Simulation summary

| formula | space group | case | theory | remark | result |
|---|---|---|---|---|---|
| CHOH on Rh(211) with 9.4 preadsorbed CO per nm² | - | surface cell area 1.07 nm² | rev-vdW-DF2 | this method missed its lab check on clean surfaces; an adsorbed state may be short-lived | ΔE<sub>ads</sub> relative to the clean surface (positive = weaker adsorption) 0.46 eV |
| reaction Al(acac)Cl2* → AlCl2* + acac* on Al/Cu-terminated θ-CuAl2(101) | - | acac: acetylacetonate | RPBE//rev-vdW-DF2 | this method puts whole depositions too far uphill | reaction energy E<sub>rxn</sub>, non-interacting separate adsorbates -0.19 eV |
| α-cristobalite SiO<sub>2</sub>(101) surface with 4.9 single silanol groups/nm² | - | reaction O-SiH(NMe2)2* + MeOH → O-SiH(NMe2)(OMe)* + HNMe2 (co-reactant's ligand exchange; following O-H* + SiH(NMe2)3 → O-SiH(NMe2)2* + HNMe2; the grafted Si is bonded to one O of the surface), 1.63 nm² supercell | r2SCAN+rVV10 | - | computed electronic gap of the thin slab model with its surface states prior to the reaction step 4.43 eV; computed E<sub>gap</sub> (thin slab, incl. surface states, after reaction, any gas product removed) 4.62 eV |
| Fe1 Pd1 | No. 123 | (001) cleavage, CuAu-type (L1_0), complementary Fe and Pd terminations, layers 1.86 Å apart before cleavage | GGA-PBEsol | - | largest site magnetic moment with the two halves pulled rigidly apart by 1.4 Å 2.99 μB; largest site magnetic moment with the two halves pulled rigidly apart by 1.9 Å 2.99 μB; largest site magnetic moment with the two halves pulled rigidly apart by 2.6 Å 2.98 μB; largest site magnetic moment with the two halves pulled rigidly apart by 3.6 Å 2.97 μB; largest magnetic moment on any atom after complete rigid separation 2.97 μB |